DFT results

* wurtzite GaN (P63mc), Fe on Ga's site next to interstitial Be, charge +1, spin 2, about Cs symmetry, nucleus: Ga with 4 N at 1.88 to 2.02 Å and 1 Be at 2.27 Å, 3.6 Å from the atom with the most spin, mean of 2 alike: r²SCAN on HSE06 geometries (remark: the isotropic part lacks core polarization; in a test radical the isotropic part was over 25% off the all-electron value) isotropic hf interaction constant a of ⁶⁹Ga 7.91 MHz, ⁶⁹Ga anisotropic hyperfine parameter b (A∥ = a + 2b) 0.72 MHz
* reaction MoCp2Cl2(g) + 5/4 (CH3)2NNH2(g) → Mo(s) + 7/4 CpH(g) + 5/4 CH3NCH2(g) + 5/4 HCN(g) + 2 HCl(g): rev-vdW-DF2 (remark: this method missed its lab check, putting depositions too far uphill) E_elec(products) − E_elec(reactants) 3.36 eV, Gibbs free energy change at 200 °C for gaseous reactants and products each at 1 bar -0.28 eV, Gibbs free energy change at 300 °C for gaseous reactants and products each at 1 bar -0.93 eV, Gibbs free energy change at 400 °C for gaseous reactants and products each at 1 bar -1.57 eV